Formula, Space group, Case, Functional, Remark, Result
orthorhombic HfZrCrN₃, #44, pressurized to 4 GPa, PBEsol, doubtful, density of states within about 0.2 eV of the Fermi level 0.416 states/eV per atom
tetragonal Pb₂Ga, #139, -, PBEsol, doubtful, density of states within about 0.2 eV of the Fermi level 0.424 states/eV per atom; mean Fermi velocity 12.56 10⁵ m/s
Au3AgIn, P3m1, -1% biaxial strain in the (0001) plane, PBE, -, density of states within about 0.2 eV of the Fermi level 0.325 states/eV per atom
Sn3Si7, R3m, -, PBE, doubtful, density of states within about 0.2 eV of the Fermi level 0.041 states/eV per atom